First-principles data

Formula	Symmetry	Theory	Theoretical band gap [eV]
orthorhombic ruthenium cobalt platinum silicide (RuCo2PtSi8)	Pmmm, orthorhombic	r2SCAN	0.0
hexagonal intermetallic Ru2Ni	P-62m, hexagonal	vdW-DF	0.0